- oxygen vacancy near the interface between nitrided SiO₂ and the polar faces of 4H-SiC, 2.0 Å into the amorphous SiO2 from interface 1, the Si face, (0001), of 4H-SiC against nitrided SiO2, at a site bonded to 2 Si: TASK (remark: one site in one model; the carrier is trapped on other atoms nearby; its rebonding leaves an atom further out short of a bond; the same calculation in HSE06 missed its lab check) +2/+1 trap level above the valence band edge of 4H-SiC 1.01 eV, +1/0 trap level above the valence band edge of 4H-SiC 2.01 eV